DFT results

Sr-doped rock-salt MgO (8 Sr replacing Mg in 16 formula units) (single stress-free SQS cell, P1, axes a_pc ≤ b_pc ≤ c_pc) was studied in r2SCAN+rVV10 (remark: this method missed its lab check), where its c-axis soft-mode frequency equals 258 cm^-1.